β-HfNI / HSE06 with spin-orbit coupling / HSE06 direct–fundamental gap difference including SOC: 1.21 eV / spin–orbit lowering of the HSE06 gap Eg: 0.44 eV
cubic PdLi₃Si (space group P2₁3) / r2SCAN+rVV10 / average volume per atom: 14.1 Å^3/atom